First-principles data

InAlP2 [R3m]
functional: SevenNet-0 (machine-learned potential)
frequency of the lowest Γ-point optical mode (negative values denote imaginary frequencies): 47.01 cm-1

orthorhombic Ga [Cmcm, orthorhombic]
functional: PET-OMat-S (machine-learned potential)
remark: doubtful: it relaxed to a cell whose proportions differ from the given one's by over 8%
frequency of the lowest Γ-point optical mode (negative values denote imaginary frequencies): 48.75 cm-1

GeAsSe [Pnna], -1.5% biaxial strain in the (001) plane
functional: rVV10
frequency of the lowest Γ-point optical mode (negative values denote imaginary frequencies): 24.10 cm-1

orthorhombic NaBiHf2O6 [Imm2, orthorhombic]
functional: vdW-DF3-opt1
frequency of the lowest Γ-point optical mode (negative values denote imaginary frequencies): 13.74 cm-1

PbSn5Te6 [C2/m]
functional: SG4
frequency of the lowest Γ-point optical mode (negative values denote imaginary frequencies): 38.99 cm-1

tetragonal Ti2GaSn [I-4m2, tetragonal]
functional: PET-OMat-S (machine-learned potential)
frequency of the lowest Γ-point optical mode (negative values denote imaginary frequencies): 121.9 cm-1

tetragonal BaAuZnGe2 [I4mm, tetragonal]
functional: MACE-MPA-0 (machine-learned potential)
frequency of the lowest Γ-point optical mode (negative values denote imaginary frequencies): 53.75 cm-1

TiAl3-type TaPt3
functional: MACE-MPA-0 (machine-learned potential)
frequency of the lowest Γ-point optical mode (negative values denote imaginary frequencies): 88.94 cm-1

GeS2 [P3121], -1.5% biaxial strain in the (0001) plane
functional: HISS
frequency of the lowest Γ-point optical mode (negative values denote imaginary frequencies): 66.59 cm-1

trigonal CaIrRhO6 [P312, trigonal]
functional: hybrid DFT (HSE06)
remark: doubtful
frequency of the lowest Γ-point optical mode (negative values denote imaginary frequencies): -1763 cm-1

NiCu2 [P-3m1], +0.75% uniaxial strain along [11-20]
functional: DFT-PBEsol
frequency of the lowest Γ-point optical mode (negative values denote imaginary frequencies): 109.1 cm-1

Hg5SSeTe3 [R3m], -1% uniaxial strain along [0001]
functional: SOGGA
frequency of the lowest Γ-point optical mode (negative values denote imaginary frequencies): 14.17 cm-1

Ti2MoPd [P4/mmm]
functional: DFT-PBEsol
frequency of the lowest Γ-point optical mode (negative values denote imaginary frequencies): 130.4 cm-1
phonon resistivity ρph perpendicular to c at T = 300 K: 19.44 uOhm cm
ρc (phonon-limited, 300 K): 26.97 uOhm cm
electron-phonon coupling parameter: 0.435
average distance an electron travels between collisions at 300 K: 6.909 nm

tetragonal Mg6AuZn [I4/mmm, tetragonal]
functional: PET-OMat-S (machine-learned potential)
frequency of the lowest Γ-point optical mode (negative values denote imaginary frequencies): 44.74 cm-1

rhombohedral InGa4P3As2 [R3m, rhombohedral]
functional: DFT (r2SCAN)
frequency of the lowest Γ-point optical mode (negative values denote imaginary frequencies): 45.15 cm-1

tetragonal Sc3Cu2Zn [P4/mmm, tetragonal], under uniaxial strain of +0.5% in the [110] direction
functional: MACE-MPA-0 (machine-learned potential)
frequency of the lowest Γ-point optical mode (negative values denote imaginary frequencies): 89.13 cm-1

trigonal CaSnTeO6 [P312, trigonal]
functional: optPBE-vdW
frequency of the lowest Γ-point optical mode (negative values denote imaginary frequencies): 118.9 cm-1

rhombohedral AsAt3 [R-3, rhombohedral], P = 3 GPa
functional: rVV10
frequency of the lowest Γ-point optical mode (negative values denote imaginary frequencies): 36.83 cm-1

rhombohedral Ga4BAs4Sb [R3m, rhombohedral]
functional: DFT (r2SCAN)
frequency of the lowest Γ-point optical mode (negative values denote imaginary frequencies): 41.65 cm-1

rhombohedral HgZn4Te5 [R3m, rhombohedral], P = 1.5 GPa
functional: PET-OMat-S (machine-learned potential)
frequency of the lowest Γ-point optical mode (negative values denote imaginary frequencies): 20.70 cm-1

triclinic AgSiF6 [P-1, triclinic]
functional: hybrid DFT (HSE06)
frequency of the lowest Γ-point optical mode (negative values denote imaginary frequencies): 62.14 cm-1

orthorhombic Ga5N4P [Imm2, orthorhombic]
functional: PET-OMAD-S (machine-learned potential)
frequency of the lowest Γ-point optical mode (negative values denote imaginary frequencies): 104.4 cm-1

tetragonal Sr2Ca2As2S [I4/mmm, tetragonal]
functional: hybrid DFT (HSE06)
frequency of the lowest Γ-point optical mode (negative values denote imaginary frequencies): -29.00 cm-1

monoclinic TiSTe [C2/m, monoclinic]
functional: rVV10
frequency of the lowest Γ-point optical mode (negative values denote imaginary frequencies): 81.57 cm-1